1. SrY2O4 (Pnma), temperature: 300, mass of: Sr, mass: 9.0: Boltzmann equation in the hybrid HSE06, with Sr's mass set to 9 proportion of lattice thermal conductivity due to interband phonon tunnelling at 300 K (Boltzmann transport, HSE06, modified mass for one element) 9.49 %, proportion of heat-carrying phonon scattering due to 4-phonon interactions at 300 K (Peierls-Boltzmann equation, HSE06 hybrid functional, one element assigned a different mass) 10.9 %, phonon mean free path at 50% cumulative lattice thermal conductivity at 300 K (BTE, HSE06, one element's mass changed) 17.1 nm, κL along a at 300 K (HSE06 BTE, one element's mass changed) 3.36 W/(m K), BTE-calculated LTC along the b axis at 300 K using the HSE06 hybrid functional with one element assigned a different mass 9.04 W/(m K), c-axis lattice thermal conductivity κl at T = 300 K from Boltzmann transport with the HSE06 hybrid functional and a modified mass for one element 3.19 W/(m K)
2. gamma-Sn3N4, temperature: 300, mass of: Sn, mass: 28.1: Boltzmann equation in the hybrid HSE06, with Sn's mass set to 28.1 proportion of lattice thermal conductivity due to interband phonon tunnelling at 300 K (Boltzmann transport, HSE06, modified mass for one element) 1.82 %, proportion of heat-carrying phonon scattering due to 4-phonon interactions at 300 K (Peierls-Boltzmann equation, HSE06 hybrid functional, one element assigned a different mass) 2.0 %, phonon mean free path at 50% cumulative lattice thermal conductivity at 300 K (BTE, HSE06, one element's mass changed) 263.2 nm, κL along a at 300 K (HSE06 BTE, one element's mass changed) 68.88 W/(m K), BTE-calculated LTC along the b axis at 300 K using the HSE06 hybrid functional with one element assigned a different mass 68.88 W/(m K), c-axis lattice thermal conductivity κl at T = 300 K from Boltzmann transport with the HSE06 hybrid functional and a modified mass for one element 68.88 W/(m K)
3. strontianite (SrCO3) (Pnma), temperature: 300, mass of: O, mass: 40.0: Boltzmann equation in the hybrid HSE06, with O's mass set to 40 proportion of lattice thermal conductivity due to interband phonon tunnelling at 300 K (Boltzmann transport, HSE06, modified mass for one element) 15.50 %, proportion of heat-carrying phonon scattering due to 4-phonon interactions at 300 K (Peierls-Boltzmann equation, HSE06 hybrid functional, one element assigned a different mass) 25.0 %, phonon mean free path at 50% cumulative lattice thermal conductivity at 300 K (BTE, HSE06, one element's mass changed) 8.9 nm, κL along a at 300 K (HSE06 BTE, one element's mass changed) 1.75 W/(m K), BTE-calculated LTC along the b axis at 300 K using the HSE06 hybrid functional with one element assigned a different mass 1.98 W/(m K), c-axis lattice thermal conductivity κl at T = 300 K from Boltzmann transport with the HSE06 hybrid functional and a modified mass for one element 1.89 W/(m K)
4. orthorhombic La2SnO5 (Pnma), temperature: 300, mass of: Sn, mass: 47.9: Boltzmann equation in the hybrid HSE06, with Sn's mass set to 47.9 proportion of lattice thermal conductivity due to interband phonon tunnelling at 300 K (Boltzmann transport, HSE06, modified mass for one element) 9.64 %, proportion of heat-carrying phonon scattering due to 4-phonon interactions at 300 K (Peierls-Boltzmann equation, HSE06 hybrid functional, one element assigned a different mass) 5.1 %, phonon mean free path at 50% cumulative lattice thermal conductivity at 300 K (BTE, HSE06, one element's mass changed) 62.4 nm, κL along a at 300 K (HSE06 BTE, one element's mass changed) 3.53 W/(m K), BTE-calculated LTC along the b axis at 300 K using the HSE06 hybrid functional with one element assigned a different mass 7.32 W/(m K), c-axis lattice thermal conductivity κl at T = 300 K from Boltzmann transport with the HSE06 hybrid functional and a modified mass for one element 3.57 W/(m K)
5. trigonal ZnHfN2 (P3m1), temperature: 300, mass of: N, mass: 7.0: Boltzmann equation in the hybrid HSE06, with N's mass set to 7 proportion of lattice thermal conductivity due to interband phonon tunnelling at 300 K (Boltzmann transport, HSE06, modified mass for one element) 1.74 %, proportion of heat-carrying phonon scattering due to 4-phonon interactions at 300 K (Peierls-Boltzmann equation, HSE06 hybrid functional, one element assigned a different mass) 7.9 %, phonon mean free path at 50% cumulative lattice thermal conductivity at 300 K (BTE, HSE06, one element's mass changed) 44.1 nm, κL along a at 300 K (HSE06 BTE, one element's mass changed) 11.85 W/(m K), BTE-calculated LTC along the b axis at 300 K using the HSE06 hybrid functional with one element assigned a different mass 11.85 W/(m K), c-axis lattice thermal conductivity κl at T = 300 K from Boltzmann transport with the HSE06 hybrid functional and a modified mass for one element 10.17 W/(m K)
6. sphalerite (ZnS), temperature: 300, mass of: S, mass: 16.0: Boltzmann equation in the hybrid HSE06, with S's mass set to 16 proportion of lattice thermal conductivity due to interband phonon tunnelling at 300 K (Boltzmann transport, HSE06, modified mass for one element) 0.91 %, proportion of heat-carrying phonon scattering due to 4-phonon interactions at 300 K (Peierls-Boltzmann equation, HSE06 hybrid functional, one element assigned a different mass) 17.6 %, phonon mean free path at 50% cumulative lattice thermal conductivity at 300 K (BTE, HSE06, one element's mass changed) 356.8 nm, κL along a at 300 K (HSE06 BTE, one element's mass changed) 41.69 W/(m K), BTE-calculated LTC along the b axis at 300 K using the HSE06 hybrid functional with one element assigned a different mass 41.69 W/(m K), c-axis lattice thermal conductivity κl at T = 300 K from Boltzmann transport with the HSE06 hybrid functional and a modified mass for one element 41.69 W/(m K)
7. CuAlTe2 (I-42d), temperature: 300, mass of: Al, mass: 150.0: Boltzmann equation in the hybrid HSE06, with Al's mass set to 150 proportion of lattice thermal conductivity due to interband phonon tunnelling at 300 K (Boltzmann transport, HSE06, modified mass for one element) 1.29 %, proportion of heat-carrying phonon scattering due to 4-phonon interactions at 300 K (Peierls-Boltzmann equation, HSE06 hybrid functional, one element assigned a different mass) 14.2 %, phonon mean free path at 50% cumulative lattice thermal conductivity at 300 K (BTE, HSE06, one element's mass changed) 137.8 nm, κL along a at 300 K (HSE06 BTE, one element's mass changed) 7.80 W/(m K), BTE-calculated LTC along the b axis at 300 K using the HSE06 hybrid functional with one element assigned a different mass 7.80 W/(m K), c-axis lattice thermal conductivity κl at T = 300 K from Boltzmann transport with the HSE06 hybrid functional and a modified mass for one element 8.82 W/(m K)
8. tetragonal ordered Mg0.5Cd0.5GeP2 (I-4), temperature: 300, mass of: Mg, mass: 112.4: Boltzmann equation in the hybrid HSE06, with Mg's mass set to 112.4 proportion of lattice thermal conductivity due to interband phonon tunnelling at 300 K (Boltzmann transport, HSE06, modified mass for one element) 0.42 %, proportion of heat-carrying phonon scattering due to 4-phonon interactions at 300 K (Peierls-Boltzmann equation, HSE06 hybrid functional, one element assigned a different mass) 9.3 %, phonon mean free path at 50% cumulative lattice thermal conductivity at 300 K (BTE, HSE06, one element's mass changed) 354.2 nm, κL along a at 300 K (HSE06 BTE, one element's mass changed) 16.69 W/(m K), BTE-calculated LTC along the b axis at 300 K using the HSE06 hybrid functional with one element assigned a different mass 16.69 W/(m K), c-axis lattice thermal conductivity κl at T = 300 K from Boltzmann transport with the HSE06 hybrid functional and a modified mass for one element 16.32 W/(m K)
9. monoclinic Nd2Si2O7 (C2/m), temperature: 300, mass of: Nd, mass: 88.9: Boltzmann equation in the hybrid HSE06, with Nd's mass set to 88.9 proportion of lattice thermal conductivity due to interband phonon tunnelling at 300 K (Boltzmann transport, HSE06, modified mass for one element) 5.16 %, proportion of heat-carrying phonon scattering due to 4-phonon interactions at 300 K (Peierls-Boltzmann equation, HSE06 hybrid functional, one element assigned a different mass) 15.5 %, phonon mean free path at 50% cumulative lattice thermal conductivity at 300 K (BTE, HSE06, one element's mass changed) 18.4 nm, κL along a at 300 K (HSE06 BTE, one element's mass changed) 8.70 W/(m K), BTE-calculated LTC along the b axis at 300 K using the HSE06 hybrid functional with one element assigned a different mass 4.31 W/(m K), c-axis lattice thermal conductivity κl at T = 300 K from Boltzmann transport with the HSE06 hybrid functional and a modified mass for one element 6.19 W/(m K)
10. ordered chalcopyrite ZnSnP2, temperature: 300, mass of: P, mass: 12.0: Boltzmann equation in the hybrid HSE06, with P's mass set to 12 proportion of lattice thermal conductivity due to interband phonon tunnelling at 300 K (Boltzmann transport, HSE06, modified mass for one element) 0.60 %, proportion of heat-carrying phonon scattering due to 4-phonon interactions at 300 K (Peierls-Boltzmann equation, HSE06 hybrid functional, one element assigned a different mass) 10.1 %, phonon mean free path at 50% cumulative lattice thermal conductivity at 300 K (BTE, HSE06, one element's mass changed) 604.1 nm, κL along a at 300 K (HSE06 BTE, one element's mass changed) 42.29 W/(m K), BTE-calculated LTC along the b axis at 300 K using the HSE06 hybrid functional with one element assigned a different mass 42.29 W/(m K), c-axis lattice thermal conductivity κl at T = 300 K from Boltzmann transport with the HSE06 hybrid functional and a modified mass for one element 46.12 W/(m K)
11. cubic BaSnO3 (Pm-3m), temperature: 300, mass of: O, mass: 4.0: Boltzmann equation in the hybrid HSE06, with O's mass set to 4 proportion of lattice thermal conductivity due to interband phonon tunnelling at 300 K (Boltzmann transport, HSE06, modified mass for one element) 3.20 %, proportion of heat-carrying phonon scattering due to 4-phonon interactions at 300 K (Peierls-Boltzmann equation, HSE06 hybrid functional, one element assigned a different mass) 9.6 %, phonon mean free path at 50% cumulative lattice thermal conductivity at 300 K (BTE, HSE06, one element's mass changed) 17.2 nm, κL along a at 300 K (HSE06 BTE, one element's mass changed) 12.81 W/(m K), BTE-calculated LTC along the b axis at 300 K using the HSE06 hybrid functional with one element assigned a different mass 12.81 W/(m K), c-axis lattice thermal conductivity κl at T = 300 K from Boltzmann transport with the HSE06 hybrid functional and a modified mass for one element 12.81 W/(m K)
12. monoclinic LuOF (P21/c), temperature: 300, mass of: Lu, mass: 91.2: Boltzmann equation in the hybrid HSE06, with Lu's mass set to 91.2 proportion of lattice thermal conductivity due to interband phonon tunnelling at 300 K (Boltzmann transport, HSE06, modified mass for one element) 5.43 %, proportion of heat-carrying phonon scattering due to 4-phonon interactions at 300 K (Peierls-Boltzmann equation, HSE06 hybrid functional, one element assigned a different mass) 7.5 %, phonon mean free path at 50% cumulative lattice thermal conductivity at 300 K (BTE, HSE06, one element's mass changed) 18.2 nm, κL along a at 300 K (HSE06 BTE, one element's mass changed) 5.64 W/(m K), BTE-calculated LTC along the b axis at 300 K using the HSE06 hybrid functional with one element assigned a different mass 7.24 W/(m K), c-axis lattice thermal conductivity κl at T = 300 K from Boltzmann transport with the HSE06 hybrid functional and a modified mass for one element 8.70 W/(m K)
13. rhombohedral Ca4CdSe5 (R3m), temperature: 300, grain: 20, mass of: Cd, mass: 200.6: Boltzmann equation in the hybrid HSE06, with Cd's mass set to 200.6 proportion of lattice thermal conductivity due to interband phonon tunnelling at 300 K (Boltzmann transport, HSE06, modified mass for one element) 3.70 %, proportion of heat-carrying phonon scattering due to 4-phonon interactions at 300 K (Peierls-Boltzmann equation, HSE06 hybrid functional, one element assigned a different mass) 14.2 %, phonon mean free path at 50% cumulative lattice thermal conductivity at 300 K (BTE, HSE06, one element's mass changed) 19.7 nm, κL along a at 300 K (HSE06 BTE, one element's mass changed) 3.80 W/(m K), BTE-calculated LTC along the b axis at 300 K using the HSE06 hybrid functional with one element assigned a different mass 3.80 W/(m K), c-axis lattice thermal conductivity κl at T = 300 K from Boltzmann transport with the HSE06 hybrid functional and a modified mass for one element 1.35 W/(m K)
14. Zn2TiON2 (Cmc21), temperature: 300, mass of: Ti, mass: 65.4: Boltzmann equation in the hybrid HSE06, with Ti's mass set to 65.4 proportion of lattice thermal conductivity due to interband phonon tunnelling at 300 K (Boltzmann transport, HSE06, modified mass for one element) 1.04 %, proportion of heat-carrying phonon scattering due to 4-phonon interactions at 300 K (Peierls-Boltzmann equation, HSE06 hybrid functional, one element assigned a different mass) 6.2 %, phonon mean free path at 50% cumulative lattice thermal conductivity at 300 K (BTE, HSE06, one element's mass changed) 166.2 nm, κL along a at 300 K (HSE06 BTE, one element's mass changed) 37.32 W/(m K), BTE-calculated LTC along the b axis at 300 K using the HSE06 hybrid functional with one element assigned a different mass 22.91 W/(m K), c-axis lattice thermal conductivity κl at T = 300 K from Boltzmann transport with the HSE06 hybrid functional and a modified mass for one element 32.13 W/(m K)
15. pyrochlore Dy2Sn2O7, temperature: 300, grain: 20, mass of: Dy, mass: 120.0: Boltzmann equation in the hybrid HSE06, with Dy's mass set to 120 proportion of lattice thermal conductivity due to interband phonon tunnelling at 300 K (Boltzmann transport, HSE06, modified mass for one element) 17.64 %, proportion of heat-carrying phonon scattering due to 4-phonon interactions at 300 K (Peierls-Boltzmann equation, HSE06 hybrid functional, one element assigned a different mass) 14.8 %, phonon mean free path at 50% cumulative lattice thermal conductivity at 300 K (BTE, HSE06, one element's mass changed) 23.8 nm, κL along a at 300 K (HSE06 BTE, one element's mass changed) 3.10 W/(m K), BTE-calculated LTC along the b axis at 300 K using the HSE06 hybrid functional with one element assigned a different mass 3.10 W/(m K), c-axis lattice thermal conductivity κl at T = 300 K from Boltzmann transport with the HSE06 hybrid functional and a modified mass for one element 3.10 W/(m K)
16. RbYTe2 (P63/mmc), temperature: 300, mass of: Rb, mass: 7.0: Boltzmann equation in the hybrid HSE06, with Rb's mass set to 7 proportion of lattice thermal conductivity due to interband phonon tunnelling at 300 K (Boltzmann transport, HSE06, modified mass for one element) 1.28 %, proportion of heat-carrying phonon scattering due to 4-phonon interactions at 300 K (Peierls-Boltzmann equation, HSE06 hybrid functional, one element assigned a different mass) 9.6 %, phonon mean free path at 50% cumulative lattice thermal conductivity at 300 K (BTE, HSE06, one element's mass changed) 25.2 nm, κL along a at 300 K (HSE06 BTE, one element's mass changed) 3.81 W/(m K), BTE-calculated LTC along the b axis at 300 K using the HSE06 hybrid functional with one element assigned a different mass 3.81 W/(m K), c-axis lattice thermal conductivity κl at T = 300 K from Boltzmann transport with the HSE06 hybrid functional and a modified mass for one element 1.77 W/(m K)